According to HSE06, Re incorporated on the Si sublattice in alpha-quartz silica (charge +1, spin 1, about C2 symmetry, nucleus: O with 2 Si at 1.60 to 1.62 Å, 3.99 Å from the atom with the most spin, mean of 2 alike) has a ¹⁷O HFC principal value Aii (lowest in magnitude) of -0.02 MHz, a ¹⁷O HFC principal value Aii (second largest in magnitude) of -0.08 MHz, an oxygen-17 hyperfine interaction tensor eigenvalue farthest from zero of -1.08 MHz and a core-polarization contribution to the ¹⁷O isotropic hyperfine coupling constant of 0.17 MHz.
According to HSE06, a complex of a vacant O site and Si incorporated on the Hf sublattice in hafnium oxide (Pca21) (charge -1, spin 1/2, on the O site with 3 Hf at a mean 2.10 Å, about C1 symmetry, nucleus: O with 3 Hf at 2.02 to 2.09 Å, 3.05 Å from the atom with the most spin) (remark: the electron may be partly the host's own; the sign means little, as η is near 1) has a ¹⁷O NQCC of -0.88 MHz and an electric field gradient asymmetry parameter of 0.90.
At the RPBE//rev-vdW-DF2 level, NO on acac-precovered Ru(0001) (2.5 acac/nm²) (1.59 nm² cell, acac: acetylacetonate) (remark: the same calculation in rev-vdW-DF2 missed its lab check on clean surfaces; the clean surface's cell may differ in width) shows a ΔE_ads relative to the clean surface (positive = weaker adsorption) of 0.28 eV.